First-principles data

electron-impact dissociative attachment of NI₃ gas forming NI₂ and I⁻; r2SCAN-D4//ωB97X-D3(BJ) (remark: not checked against measurements); E_th (thermochemical, 0 K): -2.27 eV